compound	system	functional	remark	⁶⁷Zn quadrupole coupling constant (C_Q) [MHz]
In-Ga-Zn oxide (amorphous, 1:3:6 metal atomic ratio)	Zn atom (bonded to 4 O at 1.89 to 2.01 Å), undefected host, quenched structure no. 7	LAK on r2SCAN geometries	such values missed their lab check; a learned potential made the glass	18.5